DFT results

| Compound | Space group | System | Functional | d(Ga–As) of the most stretched bond at tensile strain ε = 12.5% [Å] | d(Ga–As) of the most stretched bond at tensile strain ε = 13.8% [Å] | d(Ga–As) of the most stretched bond at tensile strain ε = 15% [Å] | d(Ga–As) of the most stretched bond at tensile strain ε = 17.5% [Å] |
|---|---|---|---|---|---|---|---|
| GaAs | F-43m | under a constant hydrostatic tension of 2 GPa, in tension along [111], other stresses relaxed, stress and strain counted from the hydrostatic state | r²SCAN | 2.778 | 2.827 | 2.876 | 2.999 |